DFT (LDA) gives Ag2HgI4 [P-42m, No. 111] a conduction-band effective mass of 0.17 m_0.